Computed values

[r2SCAN] Ni7SnSb2 (#139): absorption cross section per particle volume (C_abs/V) for a small sphere immersed in water, 400 to 700 nm = 22 μm²/μm³, absorption cross section per particle volume (C_abs/V) for a small sphere immersed in water, 700 to 1350 nm = 4.0 μm²/μm³
[r2SCAN] NbCrMnAl (#216): absorption cross section per particle volume (C_abs/V) for a small sphere immersed in water, 400 to 700 nm = 7.7 μm²/μm³, absorption cross section per particle volume (C_abs/V) for a small sphere immersed in water, 700 to 1350 nm = 2.6 μm²/μm³
[r2SCAN] FePd2Au (#123): absorption cross section per particle volume (C_abs/V) for a small sphere immersed in water, 400 to 700 nm = 13 μm²/μm³, absorption cross section per particle volume (C_abs/V) for a small sphere immersed in water, 700 to 1350 nm = 2.5 μm²/μm³
[r2SCAN] LaBi2O6 (P-31m): absorption cross section per particle volume (C_abs/V) for a small sphere immersed in water, 400 to 700 nm = 2.9 μm²/μm³, absorption cross section per particle volume (C_abs/V) for a small sphere immersed in water, 700 to 1350 nm = 2.5 μm²/μm³